Computed values

compound & symmetry & case & theory & remark & result \\
\hline
Hf-site co-substituted SrHfO$_3$ perovskite (1 Mg + 2 Nb, 8-f.u. cell) & - & lowest arrangement found, stress-free, space group P-1, pseudocubic axes a ≤ b ≤ c & PBEsol & the same calculation in PBEsol on the r2SCAN+rVV10 structure missed its lab check & optical permittivity along a 4.61; optical permittivity along b 4.57; optical permittivity along c 4.59 \\
bimolecular gas-phase exchange SiCl(CH3)3 + AlCl3 → SiCl2(CH3)2 + Al(CH3)Cl2 & - & - & transition-state theory with Eckart tunneling on ωB97M-V//ωB97X-D3(BJ) & not checked against measurements & log10 of the rate constant in cm³ molecule⁻¹ s⁻¹ (100 °C, high-pressure limit) -33.1; log10 of the rate constant in cm³ molecule⁻¹ s⁻¹ (200 °C, high-pressure limit) -29.3; log10 of the rate constant in cm³ molecule⁻¹ s⁻¹ (300 °C, high-pressure limit) -26.8; log10 of the rate constant in cm³ molecule⁻¹ s⁻¹ (400 °C, high-pressure limit) -25.0 \\
quartz (SiO$_2$) & No. 154 & F–F complex (F$_\text{O}$–F$_\text{O}$), charge -1, spin 1/2, about C1 symmetry, nucleus: F with 1 Si at 1.65 Å, part of the defect, 1.65 Å from the atom with the most spin & r²SCAN on HSE06 geometries & this charge is never the stable one; in a test radical the isotropic part was over 25% off the all-electron value & isotropic ¹⁹F hyperfine coupling a 19.0 MHz; axial ¹⁹F hyperfine coupling b (A∥ = a + 2b) 41.1 MHz \\
bare Si(100), with buckled dimers (p(2×2)) & - & band of the antisymmetric deformation of CH3 bonded to Si (6 modes per cell) at the reacting site after the step SiMe3Cl → SiMe3* + Cl*, 1.2 nm² cell & r²SCAN+rVV10 & the product may have lower forms & harmonic wavenumber of the band's lowest mode 1426 cm-1; harmonic wavenumber of the band's highest mode 1448 cm-1 \\
atomic Cu adsorbed on Al-terminated θ-CuAl2(001) precovered with 10.9 Al per nm² & - & 1.46 nm² cell & r²SCAN+rVV10//rev-vdW-DF2 & the same calculation in rev-vdW-DF2 missed its lab check on clean surfaces & formation energy (against Cu(s)) -0.57 eV \\
clean Mo(110) & - & reaction MoO2Cl2 → MoOCl2* + O* at a full inhibitor layer of hexanethiol (bound by HexSH → C6H13* + S* + ½ H2; 2.6 per nm²), 1.54 nm² cell & r²SCAN+rVV10 & not checked against measurements; from a constrained structure, not a true saddle; other bonds change too; the inhibitors move aside, over an unknown barrier & transition-state energy (relative to the separated reactants) -2.60 eV; shift of the transition-state energy by the inhibitor (inhibited less uninhibited surface, each at its best site) 2.56 eV \\
InGaZnO$_4$ in the amorphous state & - & O atom (bonded to 1 In, 1 Ga and 2 Zn; 2.90 Å from the defect) at interstitial H (charge +1; as a hydroxyl; nearest metals Zn at 2.3 Å, Zn at 2.4 Å, Zn at 2.5 Å, In at 2.5 Å and In at 2.7 Å) & r2SCAN & such values missed their lab check; a learned potential made the glass & quadrupole coupling C_Q of ¹⁷O -2.86 MHz; field-gradient asymmetry η 0.57 \\
amorphous In-Ga-Zn oxide (In:Ga:Zn = 10:1:1) & - & O atom (bonded to 2 In and 1 Zn; 3.00 Å from the defect) at interstitial H (charge -1; as a hydroxyl; nearest metals Zn at 2.3 Å, Ga at 2.4 Å, In at 2.6 Å, In at 2.6 Å and In at 2.9 Å) & HSE06 on r²SCAN geometries & such values missed their lab check; a learned potential made the glass; it may ionize in a larger cell; metals trap two of the electrons, and in HSE06 such forms are almost never as stable as charge +1; includes a lasting rearrangement of the glass & quadrupole coupling C_Q of ¹⁷O 5.20 MHz \\
Si-terminated TiSi(210) slab with SiHCl$_2$ adsorbed (bulk axes b < c < a) & - & - & r²SCAN+rVV10//rev-vdW-DF2 & the same calculation in rev-vdW-DF2 missed its lab check & formation energy (against HCl(g), SiH4(g) and H2(g)) -3.01 eV \\
hydroxylated α-Al2O3(0001), with 15.3 bridging OH per nm² & - & ordered monolayer of the silanetriol C11H26O3Si (O-H* + R-Si(OH)3 → O-Si(OH)2R* + H2O, R = undecyl) & BEEF-vdW on rev-vdW-DF2 geometries & this kind of calculation missed its lab check; the silanes aren't cross-linked & packing density with the lowest energy per molecule (out of 3.41 and 5.11) 3.41 molecules/nm² \\
isolated neutral Cr–Y atom pair & - & lowest electronic state found, relative to the separate atoms & scalar-relativistic r²SCAN & not checked against measurements & interaction energy (2 Å apart) -0.112 eV; interaction energy (2.2 Å apart) -0.496 eV \\
W & Im-3m & jump of one solute Ag atom into a neighboring W vacancy, 2.74 Å jump with fractional vector 0.5, 0.5, 0.5 & r2SCAN & not checked against measurements & energy barrier 0.72 eV \\